1. otherwise clean GaAs(001)-β2(2×4) surface, reaction H* + H* → H2(g) (recombinative desorption) at a threefold atom at the trench's edge and the dimer atom that it bears (Ga-H and As-H), surface supercell of 2.55 nm²: HSE06-D3(BJ)//r2SCAN+rVV10 (remark: not checked against measurements) reaction energy (to the separated products) 0.38 eV, reaction energy (to the adsorbed products, before desorption) 0.27 eV, desorption energy of the gaseous product 0.11 eV
2. amorphous 5:1:3 indium-gallium-zinc oxide, O atom (neighbours Zn at 2.08 Å (which has 4 O), In at 2.14 Å (5 O), In at 2.15 Å (5 O), In at 2.28 Å (6 O); 2.69 Å from the defect) at an O vacancy (charge 0; the missing O was bonded to 2 In and 2 Zn; nearest metals In at 1.4 Å, Zn at 1.8 Å, Zn at 2.6 Å, In at 2.6 Å and Zn at 3.1 Å), broadened by 1 eV, energy scale aligned to the experimental peak of ZnO: r2SCAN with a full core hole (remark: not checked against measurements; a learned potential made the glass) peak cross-section of the O K-edge absorption (1st of 3 peaks) 0.81 Mb, peak cross-section of the O K-edge absorption (2nd of 3 peaks) 0.91 Mb, peak cross-section of the O K-edge absorption (3rd of 3 peaks) 0.62 Mb
3. RuAl (space group Pm-3m, no. 221), Li incorporated on the Al sublattice, chemical potentials bounded by the elemental phases or spontaneous vacancy formation, competing compounds not considered: optB86b-vdW on r2SCAN geometries (remark: not checked against measurements) solution energy (Ru-rich, Li from bulk Li) 1.19 eV, solution energy (Al-rich, Li from bulk Li) 2.45 eV
4. NH3 adsorbed on germanium (100)-(2×1) with one SH and one H on every dimer, the SH groups lined up on the same side of the row, molecular adsorption, coverage 0.78 nm⁻²: ωB97M-V//r2SCAN+rVV10 (remark: not checked against measurements) adsorption energy (negative if bound) -0.34 eV